Calculated properties

bare (110) surface of RuAl, ordered monolayer of the thiol C12H23F3S (R-SH → RS* + ½ H2, R = 12,12,12-trifluorododecyl), 3.99 molecules per nm², 1 per cell
functional: r²SCAN+rVV10 on rev-vdW-DF2 geometries
remark: not checked against measurements; r2SCAN+rVV10's magnetism here may be an artefact
monolayer formation energy per molecule from the uncoated substrate and the vapor (negative values favorable): -3.35 eV
work function of the surface without the monolayer: 4.81 eV

hydroxylated (010) surface of β-Ga₂O₃ with terminal and bridging OH densities of 5.8 and 5.8 nm⁻², respectively, reaction O-GaEt2* + N2O → O-GaEt(OEt)* + N2 (oxidant's insertion; following O-H* + GaEt3 → O-GaEt2* + C2H6; the grafted Ga is bonded to one O and one OH of the surface), 1.37 nm² cell
functional: r²SCAN+rVV10
remark: not checked against measurements
adsorption energy prior to reaction, negative for binding: -0.42 eV
reaction energy ΔE, separated reactants → separated products: -3.21 eV
overall reaction energy at the best site found, separated reactants to separated products: -3.73 eV
energy change from separated reactants to products still adsorbed on the surface: -3.42 eV
energy of desorption of the gaseous product: 0.22 eV

the reaction TaH(NH3)Cp2* → TaH(NH2)Cp2* + H* on N-terminated ε-TaN(10-11)
functional: r²SCAN+rVV10//rev-vdW-DF2
remark: the same calculation in rev-vdW-DF2 missed its lab check; an adsorbate's ring lies on the surface, and has nearly left its metal
barrier height from the adsorbed reactant to the transition state: 0.64 eV

pristine GaAs(110) after adsorption of 0.7 HCl/nm², reaction HCl(g) → HCl(surface, split or whole), 1.35 nm² cell
functional: rev-vdW-DF2//r²SCAN+rVV10
remark: r2SCAN+rVV10 missed its lab check on metals
average ΔE of reaction over the coverage range from zero to the present coverage: -1.12 eV

NH₂/NH-terminated β-Si₃N₄(0001) (6.0 and 6.0 nm⁻², respectively), reaction N-H* + AlMe2Cl → N-AlMe2* + HCl (first ligand exchange), 1.50 nm² cell
functional: HSE06-D3(BJ)//r²SCAN+rVV10
remark: r2SCAN+rVV10 missed its lab check on barriers; the saddle may be that of another motion
activation energy Ea measured from the adsorbed state: 1.83 eV
transition state energy ETS referenced to the non-interacting reactants: -0.07 eV
reverse activation barrier from an intermediate: 0.31 eV
effective activation barrier E_eff (maximum height of any state above any preceding state, desorption included): 2.08 eV

the reaction MoCp(CO)2(NO)* → MoCp(CO)2* + NO* on Mo(110) precovered with 6.8 O per nm², 1.75 nm² cell
functional: RPBE//rev-vdW-DF2
remark: an adsorbed state may be short-lived; only an estimate, as no saddle converged
barrier height from the adsorbed reactant to the transition state: 1.16 eV

gas-phase formation of MoCl₃F₂ and HCl from MoCl₄F and HF by protonolysis
functional: ωB97X-D3(BJ)
ΔS_rxn at 298 K and 1 bar: 2.3 J/(mol K)
ΔZPVE from reactants to products: -3.9 kJ/mol

the reaction Ti(N(CH3)2)3(Cp)* → Ti(N(CH3)2)2(Cp)* + N(CH3)2* on Si/Ti-terminated C54-TiSi2(131) (axes a < b < c)
functional: harmonic transition-state theory on optB88-vdW//rev-vdW-DF2
remark: the same calculation in rev-vdW-DF2 missed its lab check on barriers; an adsorbate's ring lies on the surface, and has nearly left its metal
base-10 logarithm of the forward reaction rate constant in s⁻¹ at 200 °C: 3.6
base-10 logarithm of the forward reaction rate constant in s⁻¹ at 300 °C: 5.3
base-10 logarithm of the forward reaction rate constant in s⁻¹ at 400 °C: 6.5